Simulation summary

| Crystal | Space group | Case | Theory | Remark | Result | experiment |
|---|---|---|---|---|---|---|
| CuAl | Cmcm, no. 63 | - | r2SCAN | - | electron-phonon coupling constant λ 0.313; electrons' mean free path at 300 K 18.69 nm | - |
| ZnGaLa | C2/m, no. 12 | at the lattice parameters of LaGaAl | r2SCAN | - | electron-phonon coupling constant λ 0.798; electrons' mean free path at 300 K 2.795 nm | - |
| ScBaO3 | Pm-3m, no. 221 | - | r2SCAN | - | electron-phonon coupling constant λ 0.315; electrons' mean free path at 300 K 3.234 nm | - |
| Nb2TaC2 | Immm, no. 71 | at the lattice parameters of ZrNb2C2 | r2SCAN | - | electron-phonon coupling constant λ 0.676; electrons' mean free path at 300 K 4.312 nm | - |
| CuTi3 | Pm-3n, no. 223 | at the lattice parameters of Ti3Pd | r2SCAN | - | electron-phonon coupling constant λ 0.603; electrons' mean free path at 300 K 2.368 nm | - |
| WTi | Imma, no. 74 | at the lattice parameters of TiV | r2SCAN | - | electron-phonon coupling constant λ 0.586; electrons' mean free path at 300 K 4.111 nm | - |
| Pd3Pt | Cmmm, no. 65 | - | r2SCAN | - | electron-phonon coupling constant λ 0.418; electrons' mean free path at 300 K 6.488 nm | - |
| W | - | - | r2SCAN | - | electron-phonon coupling constant λ 0.255; electrons' mean free path at 300 K 19.45 nm | electron–phonon coupling constant 0.25 (bcc) |
| CuScMg2 | F-43m, no. 216 | at the lattice parameters of Mg2ScPd | PBEsol | - | electron-phonon coupling constant λ 0.259; electrons' mean free path at 300 K 7.932 nm | - |
| Ga3PdSr2 | Pmm2, no. 25 | - | r2SCAN | - | electron-phonon coupling constant λ 0.504; electrons' mean free path at 300 K 5.493 nm | - |
| FeB-type TiSi | Pnma | -0.5% biaxial strain in the (001) plane | r2SCAN | - | electron-phonon coupling constant λ 0.118; electrons' mean free path at 300 K 16.07 nm | - |
| AlCa2Si3 | Imm2, no. 44 | - | r2SCAN | - | electron-phonon coupling constant λ 0.509; electrons' mean free path at 300 K 6.240 nm | - |
| Ti3TaC2 | Pm, no. 6 | at the lattice parameters of HfTi3C2 | PBEsol | - | electron-phonon coupling constant λ 0.576; electrons' mean free path at 300 K 3.591 nm | - |
| Ba2SrCa | F-43m | - | r2SCAN | doubtful | electron-phonon coupling constant λ 0.189; electrons' mean free path at 300 K 10.17 nm | - |
| MgSc2Al | Fm-3m | on the lattice of MgY2Al | PBEsol | - | electron-phonon coupling constant λ 0.225; electrons' mean free path at 300 K 6.266 nm | - |
| VGe | P213, no. 198 | - | r2SCAN | - | electron-phonon coupling constant λ 0.339; electrons' mean free path at 300 K 5.140 nm | - |
| Ag | - | under biaxial strain of +0.75% in the (110) plane | PBEsol | - | electron-phonon coupling constant λ 0.127; electrons' mean free path at 300 K 51.43 nm | unstrained Ag (Fm-3m): electron–phonon coupling constant 0.1 (point-contact (transport-like) lambda, free-electron model, point-contact spectroscopy) |
| CuPd2Ca2 | Immm, no. 71 | - | r2SCAN | - | electron-phonon coupling constant λ 0.158; electrons' mean free path at 300 K 21.92 nm | - |
| RuTa3 | Fm-3m, no. 225 | - | r2SCAN | - | electron-phonon coupling constant λ 0.267; electrons' mean free path at 300 K 12.15 nm | - |
| WNbTaSi6 | Fmm2, no. 42 | - | r2SCAN | - | electron-phonon coupling constant λ 0.247; electrons' mean free path at 300 K 13.61 nm | - |
| Pd2Ca2Si | Immm, no. 71 | at the lattice parameters of La2Pd2Si | r2SCAN | - | electron-phonon coupling constant λ 0.467; electrons' mean free path at 300 K 5.988 nm | - |
| AgCu2 | Fd-3m, no. 227 | at the lattice parameters of Cu2In | PBEsol | - | electron-phonon coupling constant λ 0.292; electrons' mean free path at 300 K 15.37 nm | - |
| AuVTi2 | Ama2, no. 40 | - | r2SCAN | - | electron-phonon coupling constant λ 0.374; electrons' mean free path at 300 K 3.410 nm | - |
| CdAgCa2 | Fm-3m, no. 225 | at the lattice parameters of Ca2AgIn | PBEsol | - | electron-phonon coupling constant λ 0.352; electrons' mean free path at 300 K 8.603 nm | - |
| In | I4/mmm | +1.6% uniaxial strain along [110] | r2SCAN | - | electron-phonon coupling constant λ 1.216; electrons' mean free path at 300 K 7.174 nm | unstrained In (I4/mmm): electron–phonon coupling constant 0.81 (empirical, from tunnelling, Tc and specific heat) |
| Al3AuRu2 | P4/mmm, no. 123 | - | PBEsol | doubtful | electron-phonon coupling constant λ 0.168 | - |
| AuTaTi2 | Ama2, no. 40 | at the lattice parameters of Ti2VAu | r2SCAN | - | electron-phonon coupling constant λ 0.369; electrons' mean free path at 300 K 4.850 nm | - |
| Cu3Au-type Ir3V | - | - | r2SCAN | - | electron-phonon coupling constant λ 0.289; electrons' mean free path at 300 K 11.57 nm | - |
| Mo4HfSc | F-43m, no. 216 | - | r2SCAN | - | electron-phonon coupling constant λ 0.389; electrons' mean free path at 300 K 6.226 nm | - |
| AlGa3N2P2 | P3m1, no. 156 | under uniaxial strain of +0.75% in the [11-20] direction | PBEsol | doubtful | electron-phonon coupling constant λ 0.172; electrons' mean free path at 300 K 23.54 nm | - |
| PtPdSi2 | Pmc21, no. 26 | at the lattice parameters of CoPtSi2 | r2SCAN | - | electron-phonon coupling constant λ 0.332; electrons' mean free path at 300 K 10.65 nm | - |
| NbWB | Cmcm | - | r2SCAN | - | electron-phonon coupling constant λ 0.278; electrons' mean free path at 300 K 13.64 nm | - |